Calculated properties

SrRuGe3 (No. 194)
functional: PET-OMat-S (machine-learned potential)
shear modulus (Hill average): 49.40 GPa
Young's modulus (Hill average): 125.0 GPa
elastic constant C11: 169.2 GPa
elastic constant C12: 66.04 GPa
elastic constant C13: 40.42 GPa
elastic constant C33: 169.9 GPa

Ba4Cd2As3P (Cm)
functional: PET-OMat-S (machine-learned potential)
shear modulus (Hill average): 14.43 GPa
Young's modulus (Hill average): 38.28 GPa
highest zone-centre vibration of the computed cell: 222.4 cm⁻¹
energy of mixing from Ba2CdAs2 and Ba2CdP2 in the Ibam structure: 1.225 meV/atom
Poisson's ratio (Hill average): 0.327
longitudinal speed of sound in a polycrystal: 3.293 km/s

NbCoSi (No. 189)
functional: MACE-MPA-0 (machine-learned potential)
shear modulus (Hill average): 106.8 GPa
Young's modulus (Hill average): 275.6 GPa
elastic constant C11: 316.7 GPa
elastic constant C12: 142.9 GPa
elastic constant C13: 185.5 GPa
elastic constant C33: 325.3 GPa

NiRhF6 (No. 149)
functional: r2SCAN meta-GGA
shear modulus (Hill average): 43.44 GPa
Young's modulus (Hill average): 111.8 GPa
elastic constant C11: 126.4 GPa
elastic constant C12: 54.84 GPa
elastic constant C13: 70.67 GPa
elastic constant C33: 147.5 GPa

Ba3Se2Po (P-3m1)
functional: PET-MAD-S 1.6+D3(BJ) (machine-learned potential)
shear modulus (Hill average): 21.16 GPa
Young's modulus (Hill average): 53.53 GPa
elastic constant C11: 65.67 GPa
elastic constant C12: 21.29 GPa
elastic constant C13: 28.09 GPa
elastic constant C33: 55.18 GPa

RuNi2Cu2 (No. 166)
functional: SevenNet-0 (machine-learned potential)
shear modulus (Hill average): 46.59 GPa
Young's modulus (Hill average): 127.7 GPa
elastic constant C11: 237.3 GPa
elastic constant C12: 133.3 GPa
elastic constant C13: 115.7 GPa
elastic constant C33: 276.6 GPa

Pd2Pt8Ag (No. 12)
functional: PET-OMat-S (machine-learned potential)
shear modulus (Hill average): 46.90 GPa
Young's modulus (Hill average): 131.1 GPa
highest zone-centre vibration of the computed cell: 185.7 cm⁻¹
Poisson's ratio (Hill average): 0.398
longitudinal speed of sound in a polycrystal: 3.902 km/s
transverse speed of sound in a polycrystal: 1.608 km/s

Hg2Zn3Se2S2Te (Pm)
functional: Stillinger-Weber (force field)
shear modulus (Hill average): 28.73 GPa
Young's modulus (Hill average): 76.46 GPa
highest zone-centre vibration of the computed cell: 410.2 cm⁻¹
energy of mixing from Hg2Zn3Se4Te and Hg2Zn3S4Te in the R3m structure: 3.333 meV/atom
Poisson's ratio (Hill average): 0.331
longitudinal speed of sound in a polycrystal: 4.234 km/s

Mg2CdSc6In3 (No. 12)
functional: PET-MAD-S 1.6 (machine-learned potential)
shear modulus (Hill average): 34.78 GPa
Young's modulus (Hill average): 87.20 GPa
highest zone-centre vibration of the computed cell: 280.6 cm⁻¹
Poisson's ratio (Hill average): 0.254
longitudinal speed of sound in a polycrystal: 4.686 km/s
transverse speed of sound in a polycrystal: 2.691 km/s

Ni4ZnAl (No. 12)
functional: PET-OMat-S (machine-learned potential)
shear modulus (Hill average): 60.70 GPa
Young's modulus (Hill average): 162.4 GPa
Poisson's ratio (Hill average): 0.338
longitudinal speed of sound in a polycrystal: 5.629 km/s
transverse speed of sound in a polycrystal: 2.788 km/s
elastic Debye temperature: 411.6 K

ordered Cs0.5Rb0.5BrF (No. 63)
functional: HSE06 hybrid DFT
shear modulus (Hill average): 6.53 GPa
Young's modulus (Hill average): 17.43 GPa
energy of mixing from RbBrF and CsBrF in the I4/mmm structure: 6.122 meV/atom
Poisson's ratio (Hill average): 0.335
longitudinal speed of sound in a polycrystal: 2.608 km/s
transverse speed of sound in a polycrystal: 1.300 km/s

Ba2Ti3Se8 (No. 12)
functional: DFT (PBEsol)
shear modulus (Hill average): 9.81 GPa
Young's modulus (Hill average): 27.37 GPa
Poisson's ratio (Hill average): 0.395
longitudinal speed of sound in a polycrystal: 3.397 km/s
transverse speed of sound in a polycrystal: 1.414 km/s